* TiRhPt$_{3}$ (C2/m, No. 12): DFT (r2SCAN) C$_{abs}$/V of a small sphere in water (400–700 nm) 8.0 μm²/μm³, C$_{abs}$/V of a small sphere in water (700–1350 nm) 3.1 μm²/μm³
* KFePd$_{3}$O$_{8}$ (Cm, No. 8): r2SCAN shifted to the HSE06 gap RI (long-wavelength limit) 2.85, high-frequency dielectric constant ε$_{∞}$ 8.11, refractive index n (λ = 589 nm) 3.46, optical birefringence (λ → ∞) 0.193, birefringence (λ = 589 nm) 0.401, photon energy at which the direct absorption coefficient reaches 1 μm⁻¹ 2.01 eV
* Hg$_{2}$MoF$_{5}$ (C2/m, No. 12): r2SCAN+U mercury 5d occupation number per atom 10, E$_{F}$-referenced center of mass of the occupied Hg 5d partial DOS -6.72 eV, molybdenum 4d occupation number per atom 3.5, E$_{F}$-referenced center of mass of the occupied Mo 4d partial DOS -5.30 eV, fluorine 2p occupation number per atom 5.6, E$_{F}$-referenced center of mass of the occupied F 2p partial DOS -5.82 eV
* ordered Ta$_{0.2}$Nb$_{0.8}$Rh (P4/mmm, No. 123): DFT (r2SCAN) lightness in the CIE L*a*b* color space 83, CIELAB a* (+ red, − green) -2, color parameter b* 2, chroma C* 2